Calculated properties

Within r2SCAN-L, Ti2I5Br (Amm2) (remark: doubtful: it includes the strain energy of another functional's geometry) is found to have an energy of formation of -1.15 eV/atom.
A neutral Sr antisite on the Nb site in monoclinic Sr<sub>2</sub>FeNbO<sub>6</sub> (P2<sub>1</sub>/c) (40-atom cell, μ<sub>i</sub> = μ<sub>i</sub>(pure element)) was studied in PBEsol (remark: not the ground state; doubtful), where its defect formation energy equals 3.54 eV.
Y2Se3 (R-3c) was studied in HSE06, where its energy of formation equals -2.15 eV/atom.
The (001) surface of Zn3In (Cmcm) (8.4 Å film) was studied in v2-sregTM, where its density of states within about 0.2 eV of the Fermi level equals 0.320 states/eV per atom.
Within HSE06, a neutral In-on-Ga antisite (site 2 of 3) in In4Ga3AlP8 (Pm) (32-atom cell, from the pure elements) (remark: doubtful: it includes the strain energy of another functional's geometry) is found to have a defect formation energy of 0.41 eV.
hexagonal Sc<sub>2</sub>TiZn<sub>6</sub> (P6/mmm) was studied in optB88-vdW (remark: doubtful: it includes the strain energy of another functional's geometry), where its energy of formation equals -0.34 eV/atom.
Within PBEsol, HfCoSi (I4/mmm) is found to have a bulk modulus of 186 GPa.
Within vdW-DF3-opt1, the (11-20) surface of MgB (R-3m) (4.7 Å film) (remark: doubtful) is found to have a density of states within about 0.2 eV of the Fermi level of 0.457 states/eV per atom.
Within PBEsol, the (110) facet of tetragonal CoPt (I4<sub>1</sub>/amd) (9.2 Å slab) is found to have a work function of 4.93 eV.
Within PET-OMat-S (machine-learned potential), Ti3Ir2Pd (P4/mmm) is found to have a volume of 15.3 Å³/atom.
B3InSb3As (Pmm2) was studied in optPBE-vdW, where its density of states within about 0.4 eV of the Fermi level equals 0.238 states/eV per atom.
An isolated sheet of hexagonal WTe<sub>2</sub> (P-6m2) (number of layers: 2) was studied in vdW-DF-cx, where its ionization energy equals 4.74 eV.
Within r2SCAN, rhombohedral Zr<sub>6</sub>TiC<sub>7</sub> (R-3m) is found to have a density of states within about 0.4 eV of the Fermi level of 0.144 states/eV per atom.
A neutral N interstitial in monoclinic Ca<sub>3</sub>Ag<sub>2</sub>Al<sub>9</sub> (C2/m) (28-atom supercell) was studied in HISS, where its density of states within about 0.4 eV of the Fermi level equals 0.201 states/eV per atom.
The (110) facet of cubic ScAuZnAl (F-43m) (6.8 Å slab) was studied in optB88-vdW, where its work function equals 4.34 eV.
Within PET-OMat-S (machine-learned potential), monoclinic Ga<sub>5</sub>AlP<sub>4</sub>As<sub>2</sub> (Cm) is found to have a volume of 21.8 Å³/atom.